DFT results

formula & case & theory & remark & result \\
\hline
parallel bilayer of Bi2Te3 in AbCaB AbCaB stacking & anion positions in capital letters, lowest atomic plane first & r2SCAN+rVV10 & not checked against measurements & valence band maximum relative to the vacuum above (at 0.08 of the way from Γ to K) -5.370 eV; share of the valence band maximum on layer 1 from the bottom 50 %; share of the valence band maximum on layer 2 from the bottom 50 %; conduction band minimum relative to the vacuum above (at Γ) -4.355 eV; share of the conduction band minimum on layer 1 from the bottom 50 %; share of the conduction band minimum on layer 2 from the bottom 50 % \\
bilayer of α-In2Se3-type Ga2Te3 (fourfold side down) on α-In2Se3-type Ga2Te3 (fourfold side up) in AcBbA BaAcB stacking & anion positions in capital letters, lowest atomic plane first & LDA & not checked against measurements; rough, as the gap is nearly or fully closed; a layer's own planes slip at some shifts, so it may keep its form only by symmetry & valence band maximum relative to the vacuum above -5.231 eV; conduction band minimum relative to the vacuum above -5.211 eV \\